First-principles data

r2SCAN+DMFT at 600 K with a fixed double counting gives Heusler Pd2MnGe (space group Fm-3m) a relative change in resistivity for a tenfold reduction in the assumed scattering rate of 27 %, a paramagnetic PF (DMFT, 600 K) of 7.2 μW/(cm K²) and a κ_el (DMFT, PM phase, T = 600 K) of 19.8 W m⁻¹ K⁻¹.
r2SCAN+DMFT at 600 K with a fixed double counting gives Co7Al3 (space group C2/m) a relative change in resistivity for a tenfold reduction in the assumed scattering rate of 11 % and a κ_el (DMFT, PM phase, T = 600 K) of 8.9 W m⁻¹ K⁻¹.